First-principles data

Formula, System, Method, Remark, Transition level above valence band of Si (+1/0) [eV]
O vacancy near the interface of HfO₂/SiO₂ on Si(001), "in amorphous HfO₂, 4.6 Å away from interface 3, which is the second interface between SiO₂ and HfO₂, with 3 bonds to Hf", TASK, one site in one model; a metastable level in HSE06; the same calculation in HSE06 missed its lab check, 0.30